In-Ga-Zn oxide (amorphous, 2:1:3 metal atomic ratio), In atom (bonded to 7 O; to 6 O without the defect; 3.48 Å from the defect) at an O vacancy holding one H (charge -1; as H on metal; the missing O was bonded to 1 In and 2 Zn; nearest metals Zn at 1.9 Å, Zn at 2.2 Å, In at 2.4 Å, In at 2.8 Å and Zn at 3.1 Å) / HSE06 on r²SCAN geometries (remark: such values missed their lab check, which had only other elements; a learned potential made the glass; it may ionize in a larger cell; metals trap two of the electrons, and in HSE06 such forms are almost never as stable as charge +1) / quadrupole coupling constant C_Q of ¹¹⁵In 209 MHz